| formula | space group | system | functional | result |
|---|---|---|---|---|
| BaCdPF (100) | P4/nmm | 8.7 Å thick film | r²SCAN+D3(BJ) | surface energy 0.87 J/m2 |
| TaMo3S4Se4 | P3m1 | neutral selenium vacancy (site 2 of 4), supercell of 36 atoms | rev-vdW-DF2 | density of states within about 0.4 eV of the Fermi level 0.249 states/eV per atom |
| germanium diselenide | - | neutral antisite selenium on the germanium sublattice in a sheet, supercell of 36 atoms | PBE | electron affinity 4.41 eV |
| EuGe2-type calcium disilicide (11-20) | P-3m1 | 11.6 Å thick film | PBE | density of states within about 0.2 eV of the Fermi level 0.193 states/eV per atom |